With r2SCAN meta-GGA, we obtain for the rhombohedral CoNi2Pt2(11-20) surface (R3m) (7.9 Å film) a surface energy γ of 2.04 J/m².
Calculations on the neutral Nb self-interstitial (Nb_i) in trigonal Mn3Nb6O11 (P-3m1) (40-atom cell, from the pure elements) with mBEEF (remark: not the ground state; doubtful: it includes the strain energy of another functional's geometry) yield an energy of formation of 3.11 eV.
With HSE06 hybrid DFT, we obtain for the orthorhombic Br4CsCu2Li(100) surface (I222) (9.8 Å film) a computed energy band gap of 4.04 eV.
With HSE06 hybrid DFT, we obtain for the triclinic NbTa4Ti2(010) surface (P-1) (12.2 Å film) a computed energy band gap of 0.00 eV.
Calculations on the hexagonal CrCu3Pd3(0001) surface (P6_3/m) (8.8 Å film) with DFT (PBEsol) (remark: not the ground state) yield a WF of 4.99 eV.
Calculations on monoclinic O5Sc6 (C2/m) with r2SCAN+D3(BJ)-ATM yield an average DOS within approximately ±0.4 eV of the Fermi level of 0.486 states/eV per atom.
Calculations on monoclinic S2Sc6Se3Si (C2/m) with DFT (PBEsol) yield a volume per atom of 18.8 A^3/atom.
Calculations on Pb substituting for Ga (site 1 of 2) in Zn3Ga2Ge3N8 (Cmm2) (1 in 4) with DFT (PBEsol) yield an average DOS within approximately ±0.4 eV of the Fermi level of 0.092 states/eV per atom.
Calculations on the (001) surface of Mg3RhGa2 (Immm) (7.7 Å film) with r2SCAN meta-GGA yield a surface energy γ of 0.78 J/m².
With r2SCAN meta-GGA, we obtain for the (100) surface of Ta2AuAl (I4/mmm) (7.8 Å film) an average DOS within approximately ±0.2 eV of the Fermi level of 0.672 states/eV per atom.
Calculations on monoclinic tritin tetraoxide (P2_1/c) with HSE06+D3 yield an a-axis lattice constant of 8.147 Å, a lattice parameter b of 4.853 Å, a unit-cell edge length c of 5.764 Å and an angle between the a and c axes of the conventional cell of 94.48 deg.
With HSE12s, we obtain for a neutral Y-on-Ir antisite defect (Y_Ir) in rhombohedral Ir2RuY4 (R-3m) (28-atom cell) an average DOS within approximately ±0.4 eV of the Fermi level of 0.510 states/eV per atom.